| crystal | symmetry | functional | calculated E_gap [eV] |
|---|---|---|---|
| Fe3In2B2 | Cmmm, No. 65 | DFT (r2SCAN) | 0.0 |
| Mg2HfGeO6 | R3, No. 146 | WC | 4.1 |